First-principles data

MoxW1−xS2 (x = 0.75)/MoTeSe bilayer was studied in HSE06 with r2SCAN's spin-orbit shift, where its theoretical bandgap of the bottom layer equals 1.592 eV and its theoretical bandgap of the top layer equals 2.064 eV.